DFT results

With r²SCAN, we obtain for Mo substituting for Si at the coincidence interface of tetragonal MoSi2(110) with N-terminated WC-type TaN(0001) (one antisite atom per 0.71 nm², matched at 4:9 surface cells, rotated by 0.1°, TaN strained by 2.8% and 2.5%) (remark: this method missed its lab check; an idealized interface, with no sites tried inside the TaN; the host has moments that may be an artifact; the fracture surfaces are metastable) a Rice-Wang change in the work of separation per antisite atom (negative if embrittling) (antisite atom on the TaN fracture surface) of -0.84 eV and a change in the work of separation per area (antisite atom on the TaN fracture surface) of -0.19 J/m².

Calculations on a free-standing (010) film of 6 cation layers cut from polar orthorhombic (Pca21) Hf0.5Zr0.5O2 (polar axis c, Hf and Zr in alternate planes, at -3% biaxial strain, bare) with r2SCAN+rVV10 (remark: not checked against measurements) yield a mean cation Bader charge in cation layer 1 (counted from the surface, mean of both faces) of 2.59 e, a mean cation Bader charge in cation layer 2 (counted from the surface, mean of both faces) of 2.65 e and a mean cation Bader charge in cation layer 3 (counted from the surface, mean of both faces) of 2.66 e.

Calculations on the gas-phase ligand exchange via proton transfer TiBr₄ + HN(CH₃)₂ → Ti(N(CH₃)₂)Br₃ + HBr with PW6B95-D3(BJ)//ωB97X-D3(BJ) (remark: the same calculation in ωB97M-V missed its lab check on activation energies) yield an activation enthalpy at 298 K (from separated reactants, singlet path) of 44.1 kJ/mol.

With r2SCAN on r2SCAN+rVV10 geometries, we obtain for a surface Ir atom (bonded to 9 Ir, and to C of the adsorbate; 1.1 Å below the adsorbate-free surface's top heavy atom; one of 2 alike) beside reacted InMe3 (split into CH3In (on Ir) and 2 × CH3 (on Ir)) on Ir(111) surface with a 1/4 ML (2×2) oxygen overlayer in fcc hollow sites (at a coverage of 0.98/nm²) (remark: other products may be lower) a Bader charge of Ir (ground state) of 0.09 e and a Bader charge of Ir (with the core hole, counting its charge) of -0.10 e.

With transition-state theory on HSE06-D3(BJ)//r2SCAN+rVV10, we obtain for the reaction N-H* + Hf(NMe2)4 → N-Hf(NMe2)3* + HNMe2 (Hf(NMe2)4 = tetrakis(dimethylamido)hafnium) at a full inhibitor layer of HCOOH (bound by HCOOH + NH2* → CHO2* + NH3; 4.3 per nm²) on amorphous Si₃N₄ with 4.3 NH₂ and 4.3 NH per 100 Å² of surface (1.16 nm² slab cell, gas phase at 10 Pa) (remark: not checked against measurements; an unconfirmed saddle; its edge-sharing tetrahedra may be unusually reactive; one patch of a glass that a learned potential made; the slab has a lower form; with estimated vibrations) a Arrhenius activation energy of the reaction from the adsorbed state (250 °C) of 0.67 eV, a log10 of the rate constant of the reaction from the adsorbed state in s⁻¹ (250 °C) of 6.6, a log10 of the reverse rate constant in s⁻¹ (250 °C) of 7.0 and a log10 of the reaction probability per collision (250 °C) of -5.4.

Calculations on a freestanding 0.37-nm-thick (101)-oriented thin film of dimolybdenum nitride (I4₁/amd, No. 141) (6-layer slab, Mo-terminated on both sides, surface layer 0.94 Å above the next Mo/N layer before relaxation) with PBEsol on rescaled r2SCAN geometries (remark: not checked against measurements) yield an excess energy over the bulk crystal (0 K) of 1.230 eV/atom and an excess energy per nominal surface area (0 K) of 3.13 J/m².

With ωB97X-D3(BJ), we obtain for gaseous ZnEt(NEt2)⁻ (doublet, anion of: (diethylamido)(ethyl)zinc) (remark: the ion is at best metastable) a zero-point energy of 5.458 eV.

With r2SCAN+rVV10//rev-vdW-DF2, we obtain for N adatom on Rh(111) precovered with 2.0 CN per nm² (simulation cell of 1.01 nm² in the surface plane) (remark: the same calculation in rev-vdW-DF2 missed its lab check on clean surfaces; the slab's lower magnetic state isn't used) a formation energy (against NH3(g) and H2(g)) of 0.42 eV and a change in adsorption energy from the clean surface (positive if weaker) of 0.08 eV.

With transition-state theory on r2SCAN+rVV10, we obtain for the reaction [C4H7O]* + Ru(tmm)(CO)3 → [C4H7O]Ru(tmm)(CO)2* + CO (Ru(tmm)(CO)3 = tricarbonyl(trimethylenemethane)ruthenium) at a full inhibitor layer of butanal (bound by butanal → C4H7O* + ½ H2; 5.6 per nm²) on bare TiN(100) (1.78 nm² cell, gas at 10 Pa) (remark: not checked against measurements; an unconfirmed saddle; its electronic state is in doubt; the separated products may be too high; with estimated vibrations) a log10 of the net rate per site in s⁻¹, ignoring competing reactions (150 °C) of -31.2, a log10 of the net rate per site in s⁻¹, ignoring competing reactions (250 °C) of -25.7 and a log10 of the net rate per site in s⁻¹, ignoring competing reactions (350 °C) of -21.9.

With B2GP-PLYP-D3(BJ)//ωB97X-D3(BJ), we obtain for gaseous GaCl(NH3) (name: amminechlorogallium) (remark: not checked against measurements; the ion is at best metastable; a dipole-bound anion wouldn't show in this basis) an adiabatic electron affinity (the anion is in loosely held pieces) of -0.03 eV.

With ωB97M-V//PBE0-D3(BJ), we obtain for the gas-phase reaction MgCp2(OH2) → MgCp2 + H2O (remark: not checked against measurements) a bond dissociation enthalpy at 298 K of 24.5 kJ/mol, a Gibbs energy of reaction at 298 K and 1 bar of -7 kJ/mol, a Gibbs energy of reaction at 500 K and 1 bar of -30 kJ/mol and a Gibbs energy of reaction at 700 K and 1 bar of -51 kJ/mol.

With ωB97M-V//ωB97X-D3(BJ), we obtain for the gas-phase reaction Hf(CH3)2Cp2 + SiH3OH → Hf(OSiH3)(CH3)2Cp + CpH (second reactant: a molecular model of a lone silanol, in its smallest model; surface modeled: silica) (remark: not checked against measurements) a reaction enthalpy at 298 K of -5.0 kJ/mol, a Gibbs energy of reaction at 100 °C and 1 bar of -21.5 kJ/mol, a Gibbs energy of reaction at 200 °C and 1 bar of -24.8 kJ/mol, a Gibbs energy of reaction at 300 °C and 1 bar of -27.8 kJ/mol and a Gibbs energy of reaction at 400 °C and 1 bar of -30.6 kJ/mol.

Calculations on the reaction [C4H10O3P]H* + Hf(NEtMe)4 → [C4H10O3P]Hf(NEtMe)3* + HNEtMe (Hf(NEtMe)4 = tetrakis(ethylmethylamido)hafnium) at a full inhibitor layer of butylphosphonic acid (bound by BuPO3H2 → PC4H10O3* + ½ H2; 5.7 per nm²) on bare Ru(0001) (1.57 nm² cell) with optB88-vdW//r2SCAN+rVV10 (remark: not checked against measurements; a lower path may exist; from a constrained structure, not a true saddle; the reference layer relaxed to a lower form) yield a transition-state energy (relative to the separated reactants) of 6.31 eV and an activation barrier (from the adsorbed state) of 7.24 eV.

Calculations on the reaction AlH(SH)(g) + e⁻ → Al(SH)⁺(g) + H⁻(g) + e⁻ with r2SCAN-D4//ωB97X-D3(BJ) (remark: not checked against measurements) yield a thermochemical threshold energy at 0 K of 9.68 eV.

Calculations on the Pᵢ defect in hafnon (hafnium orthosilicate) with DD-RSH-CAM (remark: a lower state may be missing; the carriers may be the host's own; a charge may not be stable; this method missed its lab check) yield a transition level above valence band (-3/-5) of 8.30 eV and a transition level below conduction band (-3/-5) of 0.56 eV.

With r2SCAN+rVV10, we obtain for hydroxylated m-HfO₂(001) (7.6 bridging OH/nm²) after adsorption of 5.7 HF/nm² (lateral cell area of 1.05 nm²) (remark: a rebuilt layer, which a real surface needn't reach) a mean Bader charge before the modification (surface O bonded to 1 H of the added atoms) of -1.30 e, a mean Bader charge after the modification (surface O bonded to 1 H of the added atoms) of -1.28 e, a mean length of the intact back bonds to Hf before the modification (surface O bonded to 1 H of the added atoms) of 2.024 Å and a mean length of the intact back bonds to Hf after the modification (surface O bonded to 1 H of the added atoms) of 2.177 Å.

With optB86b-vdW on r2SCAN geometries, we obtain for molybdenum diffusion via vacancies in dititanium nitride (P4₂/mnm, No. 136) (substitutional on the Ti site, paired with V_Ti) (remark: the same calculation in r2SCAN missed its lab check) an activation energy of diffusion at a fixed vacancy concentration of 2.88 eV.

Calculations on the homogeneous gas reaction WOCl₄ + HI → W(OH)Cl₄I (addition route) with ωB97M-V//ωB97X-D3(BJ) (remark: not checked against measurements) yield a reaction enthalpy at 298 K of 52.8 kJ/mol, a Gibbs energy of reaction at 100 °C and 1 bar of 103.5 kJ/mol, a Gibbs energy of reaction at 200 °C and 1 bar of 117.5 kJ/mol, a Gibbs energy of reaction at 300 °C and 1 bar of 131.4 kJ/mol and a Gibbs energy of reaction at 400 °C and 1 bar of 145.2 kJ/mol.

With r2SCAN on r2SCAN+rVV10 geometries, we obtain for the reaction Si-O + HCl → Si-Cl + H-O of one molecule with one Si-O bond in SiO₂ with an amorphous structure (arithmetic mean across 3 typical bonds) (remark: the same calculation in r2SCAN+rVV10 missed its lab check on reaction energies; a learned potential made the glass; at some sites the attacked bond doesn't fully break) a reaction energy (from the free gas and the empty glass, negative if favourable) of 1.41 eV.

Calculations on an O atom (neighbours Zn at 1.97 Å (which has 4 O), Zn at 2.01 Å (3 O), Zn at 2.03 Å (4 O), In at 2.17 Å (6 O); 3.1 Å from the defect) at an O vacancy (charge 0; the missing O was bonded to 1 Ga and 2 Zn; nearest metals Ga at 1.5 Å, Zn at 1.6 Å, Zn at 2.0 Å, Zn at 3.5 Å and Zn at 3.6 Å) in amorphous indium gallium zinc oxide with an atomic ratio of In:Ga:Zn = 1:1:2 (1 eV broadening, energies calibrated against the measured ZnO peak) with r2SCAN with a full core hole (remark: not checked against measurements; a learned potential made the glass) yield a peak cross-section of the O K-edge absorption (1st of 4 peaks) of 1.06 Mb, a peak cross-section of the O K-edge absorption (2nd of 4 peaks) of 0.73 Mb, a peak cross-section of the O K-edge absorption (3rd of 4 peaks) of 0.56 Mb and a peak cross-section of the O K-edge absorption (4th of 4 peaks) of 0.36 Mb.

With HISS, we obtain for the Ag_{Si}–Hᵢ complex in silicon (total magnetization (μB): 2 for q = 0, 1 for q = -1) (remark: the spin is unsure; such values missed their lab check) a relaxation energy (charge 0, from the geometry of charge -1) of 0.17 eV, a Huang Rhys factor (charge 0, from the geometry of charge -1) of 11, an effective phonon energy (charge 0, along the 0/-1 configuration coordinate) of 15 meV, a relaxation energy (charge -1, from the geometry of charge 0) of 0.14 eV, a Huang Rhys factor (charge -1, from the geometry of charge 0) of 11 and an effective phonon energy (charge -1, along the 0/-1 configuration coordinate) of 13 meV.

Calculations on near-interface oxygen vacancy in a-Al₂O₃/a-InGa₃Zn₂O₈ (within a-Al₂O₃, 3.0 Å beyond interface 1, first shell of 3 Al) with HSE (remark: one site in one model; shallow levels aren't counted; a nearby site is lower; a lower state of another sort isn't counted; a lower structure may be missing) yield a stable charge across the gap of amorphous InGa3Zn2O8 of 2 e.

Calculations on zinc blende AlN with B on 20.8% of the cation sites (stress-free, one quasi-random Al38B10N48 cell) with HSE06 on r2SCAN+rVV10 geometries (remark: not checked against measurements) yield an energy relative to the wurtzite phase of 55.3 meV per formula unit.

With r²SCAN, we obtain for a Zn atom (neighbours O at 1.93, 1.95, 1.99 and 2.12 Å; nearest metal Ga at 3.22 Å) in a-InGaZnO₄ (cooling rate 270 K/ps) (no defects, quench #7) (remark: not checked against measurements; a learned potential made the glass) an initial-state Zn 1s binding-energy shift (relative to its element's mean in the defect-free film) of -0.34 eV.